Simulation summary

compound & system & method & remark & C 1s core-level binding energy (CLBE, from the surface's pre-adsorption vacuum level, aligned to one measured peak) [eV] \\
\hline
low-cristobalite SiO2 (101) facet terminated by single silanols at 4.9/nm² & C atom (in C7H9Ru; bonded to 3 C and Ru) of the adsorbed product of the step O-H* + Ru(EtCp)(dmpd) → O-Ru(EtCp)* + Hdmpd (dmpd = 2,4-dimethylpentadienyl), coverage 0.61 per nm² & PBEsol ΔSCF on r²SCAN+rVV10 geometries & its lab check passed, but had no case like this; the product may have lower forms & 290.73 \\